- gas-phase reaction HfF4(NMe3) → HfF4 + NMe3: r2SCAN-D4//PBE0-D3(BJ) (remark: not checked against measurements) bond dissociation enthalpy at 298 K 112.2 kJ/mol
- gas-phase reaction In(CF3)3 → In(CF3)2 + CF3: ωB97M-V//PBE0-D3(BJ) (remark: not checked against measurements) bond dissociation enthalpy at 298 K 246.6 kJ/mol, Gibbs energy of reaction at 298 K and 1 bar 197 kJ/mol, Gibbs energy of reaction at 500 K and 1 bar 160 kJ/mol, Gibbs energy of reaction at 700 K and 1 bar 125 kJ/mol
- gas-phase reaction TiF4(AsH3) → TiF4 + AsH3: r2SCAN-D4//PBE0-D3(BJ) (remark: not checked against measurements) bond dissociation enthalpy at 298 K 11.8 kJ/mol
- gas-phase reaction GaH(NMe2)2 → Ga(NMe2)2 + H: r2SCAN-D4//PBE0-D3(BJ) (remark: not checked against measurements) bond dissociation enthalpy at 298 K 328.5 kJ/mol
- gas-phase reaction Ga(iPr-fmd)3 → Ga(iPr-fmd)2 + iPr-fmd, iPr-fmd: N,N'-diisopropylformamidinato: PBE0-D3(BJ) (remark: not checked against measurements) bond dissociation enthalpy at 298 K 349.1 kJ/mol, reaction entropy at 298 K and 1 bar 248 J/(mol K)
- gas-phase reaction TiCl3(NSi2H6) → TiCl3 + NSi2H6, NSi2H6: disilylamido: CCSD(T)//PBE0-D3(BJ) (remark: not checked against measurements) bond dissociation enthalpy at 298 K 384.4 kJ/mol
- gas-phase reaction TiH(NMe2)3 → TiH(NMe2)2 + NMe2: CCSD(T)//PBE0-D3(BJ) (remark: not checked against measurements) bond dissociation enthalpy at 298 K 365.4 kJ/mol
- the gas-phase reaction HfBr → Hf + Br: r2SCAN-D4//PBE0-D3(BJ) (remark: not checked against measurements; spin-orbit coupling is treated only roughly; the program warned about an electronic state) bond dissociation enthalpy at 298 K 403.5 kJ/mol
- gas-phase reaction GeCl3Br → GeCl3 + Br: CCSD(T)//PBE0-D3(BJ) bond dissociation enthalpy at 298 K 315.4 kJ/mol
- gas-phase reaction Ga(dmae)3 → Ga(dmae)2 + dmae, dmae: 2-dimethylaminoethoxo: ωB97M-V//PBE0-D3(BJ) (remark: not checked against measurements) bond dissociation enthalpy at 298 K 406.6 kJ/mol, Gibbs energy of reaction at 298 K and 1 bar 342 kJ/mol, Gibbs energy of reaction at 500 K and 1 bar 296 kJ/mol, Gibbs energy of reaction at 700 K and 1 bar 250 kJ/mol
- gas-phase reaction Si(allyl)F3 → SiF3 + allyl: PBE0-D3(BJ) (remark: not checked against measurements) bond dissociation enthalpy at 298 K 333.2 kJ/mol, reaction entropy at 298 K and 1 bar 165 J/(mol K)
- gas-phase reaction AuMe(C2Me2) → AuMe + butyne, C2Me2: 2-butyne, butyne: 2-butyne: r2SCAN-D4//PBE0-D3(BJ) (remark: this method missed its lab check) bond dissociation enthalpy at 298 K 124.3 kJ/mol
- gas-phase reaction HfCp2(OMe)2 → HfCp2(OMe) + OMe: PBE0-D3(BJ) (remark: not checked against measurements) bond dissociation enthalpy at 298 K 392.5 kJ/mol, reaction entropy at 298 K and 1 bar 174 J/(mol K)
- the gas-phase reaction GaMe2(NiPr2) → GaMe2 + NiPr2: PBE0-D3(BJ) (remark: not checked against measurements) bond dissociation enthalpy at 298 K 311.4 kJ/mol, reaction entropy at 298 K and 1 bar 198 J/(mol K)
- gas-phase reaction SnCl4(NCMe) → SnCl4 + MeCN, NCMe: acetonitrile: ωB97M-V//PBE0-D3(BJ) (remark: not checked against measurements) bond dissociation enthalpy at 298 K 25.7 kJ/mol, Gibbs energy of reaction at 298 K and 1 bar -13 kJ/mol, Gibbs energy of reaction at 500 K and 1 bar -42 kJ/mol, Gibbs energy of reaction at 700 K and 1 bar -71 kJ/mol
- gas-phase reaction BH2(tBu) → BH2 + tBu: PBE0-D3(BJ) (remark: not checked against measurements) bond dissociation enthalpy at 298 K 383.6 kJ/mol, reaction entropy at 298 K and 1 bar 173 J/(mol K)
- gas-phase reaction Mn(CO)5 → Mn(CO)4 + CO: ωB97M(2)//PBE0-D3(BJ) (remark: this method missed its lab check; far from the other functionals; a ground state's spin is unsure) bond dissociation enthalpy at 298 K 237.3 kJ/mol
- gas-phase reaction TiCpCl3 → TiCpCl2 + Cl: ωB97M-V//PBE0-D3(BJ) in PySCF bond dissociation enthalpy at 298 K 325.5 kJ/mol
- gas-phase reaction SbCl2 → SbCl + Cl: PBE0-D3(BJ) bond dissociation enthalpy at 298 K 318.6 kJ/mol, reaction entropy at 298 K and 1 bar 106 J/(mol K)
- gas-phase reaction Co(mmp)3 → Co(mmp)2 + mmp, mmp: 1-methoxy-2-methyl-2-propoxo: r2SCAN-D4//PBE0-D3(BJ) (remark: not checked against measurements; a ground state's spin is unsure) bond dissociation enthalpy at 298 K 219.9 kJ/mol
- gas-phase reaction Hf(tBu)Cl3 → HfCl3 + tBu: PBE0-D3(BJ) (remark: not checked against measurements) bond dissociation enthalpy at 298 K 265.3 kJ/mol, reaction entropy at 298 K and 1 bar 189 J/(mol K)
- gas-phase reaction GaCl2(OCH2CF3) → GaCl2 + OCH2CF3: ωB97M-V//PBE0-D3(BJ) (remark: not checked against measurements) bond dissociation enthalpy at 298 K 362.4 kJ/mol, Gibbs energy of reaction at 298 K and 1 bar 307 kJ/mol, Gibbs energy of reaction at 500 K and 1 bar 267 kJ/mol, Gibbs energy of reaction at 700 K and 1 bar 226 kJ/mol
- gas-phase reaction Mo(CO)5(PF3) → Mo(CO)4(PF3) + CO: ωB97M-V//PBE0-D3(BJ) (remark: this method missed its lab check) bond dissociation enthalpy at 298 K 158.3 kJ/mol, Gibbs energy of reaction at 298 K and 1 bar 116 kJ/mol, Gibbs energy of reaction at 500 K and 1 bar 86 kJ/mol, Gibbs energy of reaction at 700 K and 1 bar 56 kJ/mol
- gas-phase reaction GeCl2(OiPr)2 → GeCl(OiPr)2 + Cl: ωB97M-V//PBE0-D3(BJ) in PySCF bond dissociation enthalpy at 298 K 402.1 kJ/mol
- gas-phase reaction YCp2(SH) → YCp2 + SH: ωB97M-V//PBE0-D3(BJ) (remark: not checked against measurements) bond dissociation enthalpy at 298 K 423.3 kJ/mol, Gibbs energy of reaction at 298 K and 1 bar 380 kJ/mol, Gibbs energy of reaction at 500 K and 1 bar 349 kJ/mol, Gibbs energy of reaction at 700 K and 1 bar 319 kJ/mol
- gas-phase reaction BCl3(CO) → BCl3 + CO: PBE0-D3(BJ) (remark: this method missed its lab check) bond dissociation enthalpy at 298 K 2.6 kJ/mol, reaction entropy at 298 K and 1 bar 142 J/(mol K)
- the gas-phase reaction AsMe2(OH) → AsMe2 + OH: ωB97M(2)//PBE0-D3(BJ) (remark: not checked against measurements) bond dissociation enthalpy at 298 K 359.6 kJ/mol
- gas-phase reaction Te(iPr)Cl → TeCl + iPr: ωB97M(2)//PBE0-D3(BJ) (remark: spin-orbit coupling is treated only roughly) bond dissociation enthalpy at 298 K 216.2 kJ/mol
- gas-phase reaction LaCp2(nPr) → LaCp2 + nPr: PBE0-D3(BJ) (remark: not checked against measurements) bond dissociation enthalpy at 298 K 247.6 kJ/mol, reaction entropy at 298 K and 1 bar 171 J/(mol K)
- gas-phase reaction ZnMe2(SMe2) → ZnMe2 + Me2S: CCSD(T)//PBE0-D3(BJ) (remark: not checked against measurements) bond dissociation enthalpy at 298 K 24.3 kJ/mol
- the gas-phase reaction PdMe2(tmeda) → PdMe2 + tmeda, tmeda: tetramethylethylenediamine: r2SCAN-D4//PBE0-D3(BJ) (remark: not checked against measurements) bond dissociation enthalpy at 298 K 175.2 kJ/mol
- gas-phase reaction LaCp2H → LaCp2 + H: ωB97M(2)//PBE0-D3(BJ) (remark: not checked against measurements) bond dissociation enthalpy at 298 K 285.5 kJ/mol